| formula | case | functional | remark | Ec (intrinsic, max. path slope, forward) [MV/cm] | intrinsic Ec from the steepest slope of the path (backward) [MV/cm] |
|---|---|---|---|---|---|
| lanthanum-doped wurtzite AlN (16.7% of cation sites) | (0001) film, +3% biaxial strain, Al40La8N48 SQS cell, homogeneous polarization switching via the h-BN-like structure | PBEsol | the same calculation in r2SCAN+rVV10 missed its lab check; real films switch at far lower fields | 22.4 | 21.7 |
| polar orthorhombic (Pca21) ZrO2 with Sr on 3.12% of the cation sites and compensating vacancies on 1.56% of the O sites | (001) film at 0% biaxial strain, one quasi-random Zr31SrO63 cell, uniform polarization reversal with the polar and spacer layers swapping roles | r2SCAN+rVV10 | this method missed its lab check; real films switch at far lower fields | 8.8 | 7.2 |
| wurtzite-type AlN with Sc substituting 25% of the cations in c-axis-oriented columns | stress-free Al36Sc12N48 supercell, coherent polarization reversal via the layered hexagonal structure | r2SCAN | the same calculation in r2SCAN+rVV10 missed its lab check; real films switch at far lower fields | 21.5 | 21.2 |
| polar orthorhombic (Pca21) Hf0.5Zr0.5O2 with Ca on 6.25% of the cation sites and W on 6.25% of the cation sites | σ = 0, one Hf14Zr14Ca2W2O64 SQS supercell, coherent polarization reversal with polar/spacer layer exchange | r2SCAN+rVV10 | this method missed its lab check; real films switch at far lower fields | 8.9 | 10.3 |
| polar orthorhombic (Pca21) Hf0.5Zr0.5O2 with In on 3.12% of the cation sites and Ta on 3.12% of the cation sites | stress-free, one quasi-random Hf15Zr15InTaO64 cell, uniform polarization reversal with oxygen crossing the cation planes, through Pbcm | LDA | the same calculation in r2SCAN+rVV10 missed its lab check; real films switch at far lower fields | 16.6 | 16.8 |
| wurtzite-structure AlN with an overall cation-site In fraction of 16.7% and the dopants placed only in every other basal plane | stress-free Al40In8N48 supercell, coherent polarization reversal via the layered hexagonal structure | r2SCAN+rVV10 | this method missed its lab check; real films switch at far lower fields | 38.3 | 38.3 |
| (Ca, Zr)-codoped w-GaN with Ca on 4.17% and Zr on 4.17% of cation sites | no applied stress, one quasirandom Ga44Ca2Zr2N48 supercell, single-domain homogeneous reversal by way of the h-BN-type structure | PBEsol | the same calculation in r2SCAN+rVV10 missed its lab check; real films switch at far lower fields | 34.2 | 33.1 |
| polar orthorhombic (Pca21) ZrO2 with Y on 6.25% of the cation sites and compensating vacancies on 1.56% of the O sites | (001) film at -1% biaxial strain, one quasi-random Zr30Y2O63 cell, uniform polarization reversal with the polar and spacer layers swapping roles | LDA | the same calculation in r2SCAN+rVV10 missed its lab check; real films switch at far lower fields | 8.4 | 6.8 |
| polar orthorhombic (Pca21) ZrO2 with Y on 12.5% of the cation sites and Mo on 6.25% of the cation sites | stress-free, one quasi-random Zr26Y4Mo2O64 cell, uniform polarization reversal through the tetragonal structure | LDA | the same calculation in r2SCAN+rVV10 missed its lab check; probably an upper bound; real films switch at far lower fields | 12.2 | 13.0 |
| wurtzite Ga0.75Sc0.25N with Al on 50% of the cation sites | stress-free, one quasi-random Al24Sc12Ga12N48 cell, uniform polarization reversal through the layered hexagonal structure | PBEsol | the same calculation in r2SCAN+rVV10 missed its lab check; real films switch at far lower fields | 17.8 | 17.4 |
| polar orthorhombic (Pca21) HfO2 with Sn on 6.25% of the cation sites | stress-free, one quasi-random Hf30Sn2O64 cell, uniform polarization reversal through the tetragonal structure | PBEsol | the same calculation in r2SCAN+rVV10 missed its lab check; real films switch at far lower fields | 16.4 | 21.5 |
| scandium-doped wurtzite GaN (8.33% of cation sites) | (0001) film, -2% biaxial strain, Ga44Sc4N48 SQS cell, homogeneous polarization switching via the h-BN-like structure | LDA | the same calculation in r2SCAN+rVV10 missed its lab check; real films switch at far lower fields | 52.1 | 52.3 |
| polar orthorhombic (Pca21) Hf0.5Zr0.5O2 with Gd on 6.25% of the cation sites and compensating vacancies on 1.56% of the O sites | (001) film at -1% biaxial strain, one quasi-random Hf15Zr15Gd2O63 cell, uniform polarization reversal with oxygen crossing the cation planes, through Pbcm | PBEsol | the same calculation in r2SCAN+rVV10 missed its lab check; real films switch at far lower fields | 17.7 | 17.1 |
| polar orthorhombic HfO2 (space group 29) with cation-site Al at 18.8% and compensating O vacancies on 4.69% of the O sublattice | zero external stress, single Hf26Al6O61 SQS cell, concerted ferroelectric switching by O migration across the cation layers via Pbcm | PBEsol | the same calculation in r2SCAN+rVV10 missed its lab check; the polar phase is strongly distorted; real films switch at far lower fields | 18.9 | 19.7 |
| polar orthorhombic ZrO2 (space group 29) with cation-site Gd at 6.25% and compensating O vacancies on 1.56% of the O sublattice | biaxially strained (+3%) (001) film, single Zr30Gd2O63 SQS, coherent polarization reversal, O-crossing path through Pbcm (cation planes traversed) | r2SCAN | the same calculation in r2SCAN+rVV10 missed its lab check; real films switch at far lower fields | 16.1 | 15.2 |
| polar orthorhombic (Pca21) Hf0.5Zr0.5O2 with Ti on 6.25% of the cation sites | (001) film at -1% biaxial strain, one quasi-random Hf15Zr15Ti2O64 cell, uniform polarization reversal with the polar and spacer layers swapping roles | PBEsol | the same calculation in r2SCAN+rVV10 missed its lab check; real films switch at far lower fields | 14.8 | 14.7 |
| polar orthorhombic Hf0.5Zr0.5O2 (space group 29) with cation-site Y at 6.25% and compensating O vacancies on 1.56% of the O sublattice | ε = +2% (biaxial), (111) film, Hf15Zr15Y2O63 SQS supercell, uniform P reversal along the tetragonal-mediated path | PBEsol | the same calculation in r2SCAN+rVV10 missed its lab check; real films switch at far lower fields | 7.0 | 6.6 |
| O-deficient orthorhombic Pca2_1 HfO2 with uncompensated vacancies on 1.56% of the O sites | (111) film at 0% biaxial strain, Hf32O63 cell, uniform polarization reversal with the polar and spacer layers swapping roles | r2SCAN+rVV10 | this method missed its lab check; another path to the same state is lower; real films switch at far lower fields | 17.4 | 15.6 |
| polar o-phase ZrO2 (Pca2_1) doped with La on 6.25% of cation sites, with 1.56% of the O sites vacant for charge compensation and a further 1.56% vacant uncompensated | zero external stress, single Zr30La2O62 SQS cell, concerted ferroelectric switching by O migration across the cation layers via Pbcm | r2SCAN+rVV10 | this method missed its lab check; an electronic state is unsure; real films switch at far lower fields | 13.5 | 13.2 |
| polar orthorhombic Hf0.5Zr0.5O2 (space group 29) with cation-site Ga at 6.25% and compensating O vacancies on 1.56% of the O sublattice | (111) film, +2% biaxial strain, Hf15Zr15Ga2O63 SQS cell, homogeneous polarization switching with polar and spacer layers interchanged | r2SCAN+rVV10 | this method missed its lab check; probably an upper bound; real films switch at far lower fields | 8.5 | 2.4 |
| Zr-doped polar orthorhombic (Pca2_1) HfO2 with Zr on 50% of cation sites, the dopants filling adjacent cation planes normal to the polar phase's c axis in turn | unstressed, Hf16Zr16O64 simulation cell, uniform polarization switching through a tetragonal intermediate structure | r2SCAN | the same calculation in r2SCAN+rVV10 missed its lab check; real films switch at far lower fields | 14.0 | 14.1 |
| Pca2₁ Hf0.25Zr0.75O2 with 6.25% Ce on the cation sites | σ = 0, one Zr23Hf7Ce2O64 SQS supercell, coherent polarization reversal with polar/spacer layer exchange | r2SCAN+rVV10 | this method missed its lab check; another path to the same state is lower; real films switch at far lower fields | 15.7 | 16.0 |
| polar orthorhombic Hf0.5Zr0.5O2 (space group 29) with cation-site Al at 6.25% and compensating O vacancies on 1.56% of the O sublattice | (111) film, +2% biaxial strain, Hf15Zr15Al2O63 SQS cell, homogeneous polarization switching with polar and spacer layers interchanged | r2SCAN+rVV10 | this method missed its lab check; the saddle didn't fully converge; another path to the same state is lower; real films switch at far lower fields | 10.5 | 6.6 |
| polar orthorhombic (Pca21) ZrO2 with Sc on 12.5% of the cation sites and Ta on 12.5% of the cation sites | σ = 0, one Zr24Sc4Ta4O64 SQS supercell, coherent polarization reversal with polar/spacer layer exchange | r2SCAN+rVV10 | this method missed its lab check; another path to the same state is lower; real films switch at far lower fields | 12.9 | 13.3 |
| polar orthorhombic HfO2 (space group 29) with cation-site Mg at 3.12% and compensating O vacancies on 1.56% of the O sublattice | ε = -1% (biaxial), (111) film, Hf31MgO63 SQS supercell, uniform P reversal along the tetragonal-mediated path | PBEsol | the same calculation in r2SCAN+rVV10 missed its lab check; real films switch at far lower fields | 15.4 | 13.6 |
| polar orthorhombic (Pca21) ZrO2 with Y on 6.25% of the cation sites and Nb on 6.25% of the cation sites | (001) film, -2% biaxial strain, Zr28Y2Nb2O64 SQS cell, homogeneous polarization switching with polar and spacer layers interchanged | r2SCAN+rVV10 | this method missed its lab check; real films switch at far lower fields | 9.5 | 10.4 |
| polar orthorhombic (Pca21) HfO2 with Ta on 12.5% of the cation sites and N on 6.25% of the anion sites | stress-free, one quasi-random Hf28Ta4O60N4 cell, uniform polarization reversal through the tetragonal structure | r2SCAN | the same calculation in r2SCAN+rVV10 missed its lab check; the tetragonal structure is distorted; real films switch at far lower fields | 14.6 | 16.1 |
| Pca2₁ ZrO2 with 6.25% Ti on the cation sites | biaxially strained (0%) (001) film, single Zr30Ti2O64 SQS, coherent polarization reversal, O-crossing path through Pbcm (cation planes traversed) | LDA | the same calculation in r2SCAN+rVV10 missed its lab check; real films switch at far lower fields | 14.2 | 13.8 |
| polar orthorhombic HfO2 (space group 29) with cation-site Gd at 12.5% and compensating O vacancies on 3.12% of the O sublattice | cell relaxed to zero stress, single Hf28Gd4O62 SQS, all units switched together via the tetragonal structure | PBEsol | the same calculation in r2SCAN+rVV10 missed its lab check; real films switch at far lower fields | 9.0 | 2.0 |
| Pca2₁ Hf0.5Zr0.5O2 with 6.25% Ge on the cation sites | biaxially strained (-2%) (001) film, single Hf15Zr15Ge2O64 SQS, coherent polarization reversal, O-crossing path through Pbcm (cation planes traversed) | LDA | the same calculation in r2SCAN+rVV10 missed its lab check; real films switch at far lower fields | 13.5 | 14.0 |
| Pca2₁ HfO2 with 12.5% Te on the cation sites | zero external stress, single Hf28Te4O64 SQS cell, concerted ferroelectric switching by O migration across the cation layers via Pbcm | r2SCAN | the same calculation in r2SCAN+rVV10 missed its lab check; real films switch at far lower fields | 19.6 | 20.6 |
| polar orthorhombic (Pca21) ZrO2 with Gd on 12.5% of the cation sites and Nb on 12.5% of the cation sites | cell relaxed to zero stress, single Zr24Gd4Nb4O64 SQS, all units switched together via the tetragonal structure | r2SCAN+rVV10 | this method missed its lab check; real films switch at far lower fields | 5.7 | 6.8 |